With PBE, we obtain for InGaAl2Sb4 (Cm, no. 8) a bulk modulus B_0 of 45 GPa.

With PBEsol, we obtain for C5Si7 (Cm, no. 8) a mean bond length between the C site and its 4 nearest neighbours of 1.817 Å.

With r2SCAN, we obtain for Zn3SSe2 (Cmc21) (-3% biaxial strain in the (100) plane) an electron effective mass of 0.15 m₀.

With TPSS, we obtain for InAlPSb (P-4m2) a ΔH_f of -0.2 eV atom⁻¹.

With r2SCAN, we obtain for Sn4GeSi7 (Cm) (+2% uniaxial strain along [010], other dimensions held) a density of states within about 0.4 eV of the Fermi energy of 0.083 states/eV per atom, a strain energy per atom of 3.556 meV per atom and a stress along the uniaxial loading direction (positive for tension) of 2.392 GPa.

With PBE+D3(BJ), we obtain for BiTaS2Se2 (Cm, no. 8) (-1.5% uniaxial strain along [010]) a lattice constant a of 12.28 Å, a length of lattice vector b of 3.536 Å, a c lattice constant of 6.669 Å, a calculated density of 7.107 g cm⁻³, a mean distance to the closest neighbouring atom of 2.544 Å and a minimum distance from S to its nearest neighbors of 2.333 Å.

With PBEsol, we obtain for PbGeSi14 (P-42m, no. 111) a ΔH_f of 0.1 eV atom⁻¹.

Calculations on ordered Ta0.5Nb0.5N (Cm, no. 8) with PET-MAD-S 1.6 (machine-learned potential) yield a ΔH_f of -1.1 eV atom⁻¹.